Computed values

A (010)-oriented slab of Ni₅Si (thickness ≈ 11 Å, Pt substituted for the outermost Ni) was studied in r2SCAN (remark: doubtful), where its vacuum work function equals 5.17 eV. A (110) slab of ScHf₄Zn₅ (space group P4/mmm) (4.6 Å slab) was studied in HSE06, where its vacuum work function equals 4.04 eV. Within HSE06, a (100) slab of HfPt₈ (space group I4/mmm) (16.8 Å slab) is found to have a vacuum work function of 5.14 eV. Within r2SCAN, the (11-20) surface of C40 TaSi2 (space group P6422) (5.6 Å film) is found to have a vacuum work function of 4.17 eV. As measured, TaSi2 (P6222) has a work function of 4.71 eV (298 K). Within PBEsol, a (100) slab of PrSF (space group P4/nmm) (5.8 Å slab) is found to have a vacuum work function of 4.28 eV. Within PBEsol, a (110) slab of Sr₂Ir (space group Fm-3m) (12.6 Å slab) is found to have a vacuum work function of 2.86 eV. Within PBEsol, a (11-20) slab of VPdS₂ (space group P-6m2) (9.2 Å slab) is found to have a vacuum work function of 4.63 eV. The (110) surface of TiRuPtAl (space group P4mm) (6.6 Å film) was studied in PBEsol, where its vacuum work function equals 4.78 eV. Within WC, a (10-11)-oriented slab of LaZn₂As₂ (film thickness ~10 Å, plane indexed on the ordered lattice, Ga replacing the outermost Zn atoms) is found to have a vacuum work function of 3.54 eV. The (010) surface of MoRuGe4 (space group P21/m) (7.0 Å film) was studied in vdW-DF-C09, where its vacuum work function equals 4.52 eV. A (010) film of Pd3Te2 (about 11 Å thick, with S for the outermost Te) was studied in HSE06, where its vacuum work function equals 5.13 eV. A (100) slab of PdAu₃In₂ (space group C2/m) (12.0 Å slab) was studied in PBEsol, where its vacuum work function equals 4.48 eV.